Computed values

C2H2 adsorbed on bare Co(0001) (coverage 1.19 per nm², intact) was studied in r2SCAN+rVV10, where its shortest bond length between an C atom of the adsorbate and an Co atom of the surface equals 2.00 Å, its largest Δr(C–C) upon adsorption equals 0.190 Å and its largest change in d(C–H) from the free to the adsorbed molecule equals 0.030 Å.